First-principles data

Within ωB97X-D3(BJ), the gas-phase silylation Co(CH2CHCH2)(CO)3 + Si2H6 → Co(SiH3)(CO)3 + SiH3CH2CHCH2 is found to have an activation entropy at 298 K and 1 bar (from separated reactants, singlet path) of -170.5 J/(mol K) and a zero-point contribution to the activation enthalpy (from separated reactants, singlet path) of 7.3 kJ/mol.